We ran PET-OMat-S (machine-learned potential) on the CoNiCu(112̄0) surface [P3m1] (4.9 Å film) and found that its surface energy is 2.18 J/m2. When the CaCo₂As₂(101) surface [I4/mmm] (11.2 Å film) is calculated with SevenNet-l3i5 (machine-learned potential), the surface energy is 0.74 J/m2. We ran PBEsol on the (311) facet of strontiofluorite (strontium fluoride) (10.4 Å film) and found that its surface energy is 0.90 J/m2. Measurements on SrF2 (fluorite, Fm-3m) find a surface energy of 0.42 J/m² (controlled cleavage). We ran MACE-MPA-0+D3(BJ) (machine-learned potential) on the (001) surface of SnS2 [Fd-3m] (5.2 Å film) and found that its surface energy is 0.55 J/m2. We ran MACE-MPA-0+D3(BJ) (machine-learned potential) on the ordered Sc₀.₅In₀.₅N(112̄0) surface [P3m1] (3.6 Å film) and found that its surface energy is 1.54 J/m2. We ran PET-OMAD-S (machine-learned potential) on the AlV(112̄0) surface [P6̄m2] (4.1 Å film) and found that its surface energy is 1.94 J/m2. When the ordered CsBr₀.₅Cl₀.₅(112̄0) surface [R3̄m] (10.0 Å film) is calculated with PBE (remark: doubtful: it includes the strain energy of another functional's geometry), the surface energy is 0.16 J/m2. When the (11-20) surface of Ga3NAs2 [P3m1] (7.5 Å film) is calculated with PBEsol+D3(BJ) (remark: doubtful: it includes the strain energy of another functional's geometry), the surface energy is 0.63 J/m2. When the (111) facet of purple plague (Al₂Au) [Fm3̄m] (17.3 Å film) is calculated with MACE-MPA-0 (machine-learned potential), the surface energy is 0.90 J/m2. When the Ag₂GaSn(112̄0) surface [P6̄m2] (4.8 Å film) is calculated with PET-OMAD-S (machine-learned potential), the surface energy is 0.64 J/m2. When the (001) surface of Ta2NbGe4Si2 [C222] (13.4 Å film) is calculated with PBE, the surface energy is 1.75 J/m2. We ran PBE on the (110) facet of iron diantimonide (FeSb₂) [Pnnm] (8.6 Å film) (remark: doubtful) and found that its surface energy is 1.02 J/m2. When the PtCoOSe(112̄0) surface [R3m] (7.7 Å film) is calculated with PBE (remark: doubtful: it includes the strain energy of another functional's geometry), the surface energy is 0.45 J/m2. We ran PBE on the FeNiB₂(010) surface [Amm2] (4.4 Å film) and found that its surface energy is 2.93 J/m2. We ran PBEsol on the (001) surface of CoNiSi2 [P21] (8.8 Å film) and found that its surface energy is 1.55 J/m2. We ran PBE on the (101) surface of AlIn [P4/mmm] (10.3 Å film) and found that its surface energy is 0.40 J/m2. When the (111) facet of triniobium tin (Nb₃Sn) [Pm3̄m] (4.8 Å film) is calculated with PBE, the surface energy is 1.62 J/m2. We ran PBEsol on the cubic zirconium mononitride(001) surface (4.6 Å film) and found that its surface energy is 1.65 J/m2. When the HPbOBr(100) surface [Pnma] (3.6 Å film) is calculated with LAK (remark: doubtful: it includes the strain energy of another functional's geometry), the surface energy is 0.36 J/m2. We ran PET-OMAD-S (machine-learned potential) on the (010) facet of magnesium silicon arsenide (MgSiAs₂) [Pna2₁] (4.2 Å film) and found that its surface energy is 0.58 J/m2. We ran r²SCAN on the (010) facet of PZT 50/50 (Pb₂ZrTiO₆) [Amm2] (8.0 Å film) (remark: doubtful: it includes the strain energy of another functional's geometry) and found that its surface energy is 0.80 J/m2. When the YAlN₂(112̄0) surface [R3m] (6.8 Å film) is calculated with PBE, the surface energy is 0.81 J/m2. We ran PET-OMat-S (machine-learned potential) on the IrCo₂(001) surface [C2/c] (4.2 Å film) and found that its surface energy is 2.07 J/m2. When the NaGeN(112̄0) surface [P6₃mc] (9.3 Å film) is calculated with PET-OMat-S (machine-learned potential), the surface energy is 0.66 J/m2. We ran PET-OMAD-S (machine-learned potential) on the (110) surface of rock-salt SnSe [Fm-3m] (8.4 Å film) and found that its surface energy is 0.30 J/m2. We ran PBE on the ilmenite-type zinc metatitanate(112̄0) surface (5.1 Å film) (remark: doubtful: it includes the strain energy of another functional's geometry) and found that its surface energy is 0.86 J/m2. When the (11-20) surface of CuPt-ordered InGaAs2 [R3m] (8.3 Å film) is calculated with PET-OMat-S (machine-learned potential), the surface energy is 0.45 J/m2. When the D022 vanadium trialuminide(100) surface (9.4 Å film) is calculated with PBEsol (remark: doubtful: it includes the strain energy of another functional's geometry), the surface energy is 2.08 J/m2. We ran SevenNet-0+D3(BJ) (machine-learned potential) on the (001) surface of rutile TiO2 [P42/mnm] (8.8 Å film) and found that its surface energy is 1.37 J/m2. Experimentally, TiO2 (rutile, P42/mnm) has a mean surface energy of 2.2 J/m² (anhydrous surface). We ran PBE on the (001) surface of LiAg [I41/amd] (6.0 Å film) and found that its surface energy is 0.69 J/m2. When the ordered Sn₀.₅Ge₁.₅Pb(100) surface [I4̄m2] (9.0 Å film) is calculated with PBE, the surface energy is 0.53 J/m2. When the (11-20) surface of CdHgZn3S5 [R3m] (7.8 Å film) is calculated with r²SCAN (remark: doubtful: it includes the strain energy of another functional's geometry), the surface energy is 0.37 J/m2.